Simulation summary

Ti2NbC2N (space group Immm, orthorhombic); r²SCAN; net spin moment 0.00 μB/atom
C29H4 (space group P-3m1, trigonal); r2SCAN+rVV10; net spin moment 0.00 μB/atom
Tl2GeS4 (space group P2_1/c, monoclinic); r2SCAN+rVV10; net spin moment 0.00 μB/atom
NaCdSb (space group P-43m, cubic); r²SCAN; net spin moment 0.00 μB/atom
NiHg4As4P6 (space group F-43m, cubic); r2SCAN+rVV10; net spin moment 0.00 μB/atom
InAlSb2 (space group I-42d); r²SCAN; net spin moment 0.00 μB/atom
ErInO3 (space group R3c, rhombohedral); r²SCAN (remark: 4f moments left out); net spin moment 0.00 μB/atom
TiGeCl6 (space group R3, rhombohedral); r2SCAN+rVV10; net spin moment 0.00 μB/atom
γ-Nb4N3; r²SCAN; net spin moment 0.00 μB/atom
CaY4ReIr2AlH24 (space group P3m1, trigonal); r²SCAN; net spin moment 0.00 μB/atom
SnSe2 (space group P-3m1); HSE; net spin moment 0.00 μB/atom
YZrN2 (space group R-3m, rhombohedral); r²SCAN; net spin moment 0.00 μB/atom